First-principles data

LaAlO3 (amorphous), reaction Al-O + HF → Al-F + H-O of one molecule with one Al-O bond, at one 1.77 Å bond picked as typical, with the attacked Al bonded to 4 O, and the leaving O to 1 Al and 3 La at angles of 98°, 101° and 139° to the bond, in the product
functional: r2SCAN+rVV10
remark: a learned potential made the glass; other bonds change too; the molecule falls apart with no barrier; the attacked bond doesn't fully break
distance from the attacked Al to the leaving O: 1.87 Å
distance from the attacked Al to the molecule's F: 1.94 Å
distance from the molecule's F to the transferred H: 2.09 Å
distance from the leaving O to the transferred H: 1.00 Å